Computed values

1. a free-standing (001) film of 6 cation layers cut from polar orthorhombic (Pca21) ZrO2, polar axis c, 1×2 cell, with 2 × (OH⁻ added on the positive face and H⁺ added on the negative face), doped with 1 N for O and 1 F for O per 53 Å² cell, dopants in the middle layers: LDA on r2SCAN+rVV10 geometries (remark: not checked against measurements) solution energy (taking up HF and NH3 and giving off H2O) 1.627 eV per N